Compound; Case; Theory; Remark; Result
reaction RuO(Cp)* → Ru(Cp)* + O* on Ru(10-11); -; r²SCAN+rVV10//rev-vdW-DF2; the same calculation in rev-vdW-DF2 missed its lab check; transition-state energy relative to the adsorbed reactant 0.20 eV
splitting of surface-bound SiHCl₃ into surface-bound SiHCl₂ and one chlorine adatom on the molybdenum/silicon-terminated (110) face of tetragonal MoSi₂; -; r²SCAN+rVV10//rev-vdW-DF2; the same calculation in rev-vdW-DF2 missed its lab check; "transition-state energy relative to the adsorbed reactant 0.21 eV; E_TS − E(gas-phase reactant) -1.61 eV"
breakup of surface-bound HCHO into surface-bound CH₂ and O fragments on (021)-oriented, Si-terminated C49 TiSi₂ (crystal axes chosen so that a < c < b); -; r²SCAN+rVV10//rev-vdW-DF2; "the same calculation in rev-vdW-DF2 missed its lab check; the surface itself rearranges"; transition-state energy relative to the adsorbed reactant 0.67 eV
*SiI₂N(C(CH₃)(NCH₃))(CH₃) → *Me-amd + *SiI₂ on RuSi(110) (CsCl type, Ru/Si-term.); Me-amd: N,N'-dimethylacetamidinate; r²SCAN+rVV10//rev-vdW-DF2; "the same calculation in rev-vdW-DF2 missed its lab check; further bonds break past the saddle"; transition-state energy relative to the adsorbed reactant 0.56 eV
reaction Rh(C2H4)(acac)* → Rh(acac)* + C2H4* on Rh(111); acac: acetylacetonate; rev-vdW-DF2; "this method missed its lab check; the saddle has no imaginary mode on a rigid slab"; transition-state energy relative to the adsorbed reactant 0.27 eV
the reaction COH* → OH* + C* on Al-terminated θ-CuAl2(001); -; r²SCAN+rVV10//rev-vdW-DF2; the same calculation in rev-vdW-DF2 missed its lab check; transition-state energy relative to the adsorbed reactant 0.34 eV
the reaction Ta(NH)Br3* → Ta(NH)Br2* + Br* on N-terminated ε-TaN(10-11); -; r²SCAN+rVV10//rev-vdW-DF2; the same calculation in rev-vdW-DF2 missed its lab check; transition-state energy relative to the adsorbed reactant 0.06 eV
dissociation of adsorbed SiCl₃CH₂CHCH₂ into adsorbed SiCl₂CH₂CHCH₂ and Cl on the Ni/Si-terminated NiSi(111) surface; -; r²SCAN+rVV10//rev-vdW-DF2; the same calculation in rev-vdW-DF2 missed its lab check; "transition-state energy relative to the adsorbed reactant 0.79 eV; E_TS − E(gas-phase reactant) -1.26 eV"
the reaction Si2* → 2 Si* on Al/Co-terminated CoAl(110); -; rev-vdW-DF2; this method missed its lab check; transition-state energy relative to the adsorbed reactant 0.47 eV
Al(CH₃)ClF* ⟶ Al(CH₃)F* + Cl* at the Al-terminated (110) facet of γ-phase TiAl; -; optB88-vdW//rev-vdW-DF2; the same calculation in rev-vdW-DF2 missed its lab check; "transition-state energy relative to the adsorbed reactant 0.26 eV; E_TS − E(gas-phase reactant) -1.56 eV"
decomposition of surface-bound MoBr₄ to surface-bound MoBr₃ and bromine adatom on Mo(110); -; r²SCAN+rVV10//rev-vdW-DF2; "the same calculation in rev-vdW-DF2 missed its lab check; the path may rise further; it probably has a faster way to split; only an estimate, as no saddle converged; a reactant or product has no intact minimum; further bonds break past the saddle"; "transition-state energy relative to the adsorbed reactant 0.00 eV; E_TS − E(gas-phase reactant) -6.63 eV"
reaction SiOC(CH3)(CHC(CH3)(O))* → acac* + Si* on Si-terminated MnP-type RhSi(011) (axes b < a < c); acac: acetylacetonate; RPBE//rev-vdW-DF2; -; transition-state energy relative to the adsorbed reactant 0.54 eV
the reaction CN* → C* + N* on Si-terminated PtSi(011) (axes b < a < c); -; r²SCAN+rVV10//rev-vdW-DF2; "the same calculation in rev-vdW-DF2 missed its lab check; the surface itself rearranges; a much lower path may exist"; transition-state energy relative to the adsorbed reactant 3.88 eV
the reaction PF2* → PF* + F* on Al/Ni-terminated NiAl(110); -; optB88-vdW//rev-vdW-DF2; the same calculation in rev-vdW-DF2 missed its lab check; transition-state energy relative to the adsorbed reactant 0.08 eV
reaction cyclo[CCCHCHCH]* → CCHCHCHC* on Sc/Si-terminated ScSi(010) (axes c < a < b); -; RPBE//rev-vdW-DF2; -; transition-state energy relative to the adsorbed reactant 1.06 eV
formation of RhF₃* and CH₃CH(CH₂)CH₃* from Rh(CH₃CH(CH₂)CH₃)F₃* on RhAl(110) terminated by both Al and Rh atoms; -; r²SCAN+rVV10//rev-vdW-DF2; "the same calculation in rev-vdW-DF2 missed its lab check; an earlier saddle may be higher; the top lies below the separated reactants or products"; transition-state energy relative to the adsorbed reactant 1.08 eV
reaction AlH3(N(CH3)3)* → AlH2(N(CH3)3)* + H* on Al/Sc-terminated Al3Sc(111) precovered with 16.4 Al per nm²; in-plane cell area 1.16 nm²; RPBE//rev-vdW-DF2; "the surface itself rearranges; the barrier may be too high, as the path starts above the reactants' lowest state"; transition-state energy relative to the adsorbed reactant 0.56 eV
reaction Ru(Me-amd)* → Ru* + Me-amd* on Al-terminated RuAl(100); Me-amd: N,N'-dimethylacetamidinate; RPBE//rev-vdW-DF2; -; transition-state energy relative to the adsorbed reactant 0.59 eV
surface reaction Mo(NH₃)F₃(ads) → MoF₃(ads) + NH₃(ads) on Mo/N-terminated β-Mo₂N(001); -; RPBE//rev-vdW-DF2; -; transition-state energy relative to the adsorbed reactant 1.03 eV
SiICH₃* dissociation to CH₃* + SiI* on Mo₃Si(110)-Si; -; optB88-vdW//rev-vdW-DF2; the same calculation in rev-vdW-DF2 missed its lab check; transition-state energy relative to the adsorbed reactant 1.42 eV
the reaction COOH* → CO* + OH* on Al/Ir-terminated IrAl(110); -; optB88-vdW//rev-vdW-DF2; the same calculation in rev-vdW-DF2 missed its lab check; transition-state energy relative to the adsorbed reactant 0.78 eV
dissociation of adsorbed CHOH into HCO* and H* on Si-terminated t-WSi₂(112) (tetragonal); -; RPBE//rev-vdW-DF2; the surface itself rearranges; transition-state energy relative to the adsorbed reactant 0.74 eV
the reaction CHCHCHCCHCO* → CCHCHCCHCO* + H* on Ir(111); -; RPBE//rev-vdW-DF2; -; transition-state energy relative to the adsorbed reactant 0.37 eV
reaction Co(cyclo[CCHCHCHCH])* → Co* + cyclo[CCHCHCHCH]* on Co/Si-terminated CoSi(100) precovered with 15.4 Si per nm²; in-plane cell area 1.17 nm²; rev-vdW-DF2; "this method missed its lab check on clean surfaces' barriers; the surface itself rearranges; the barrier may be too high, as the path starts above the reactants' lowest state; the saddle has no imaginary mode on a rigid slab"; transition-state energy relative to the adsorbed reactant 1.84 eV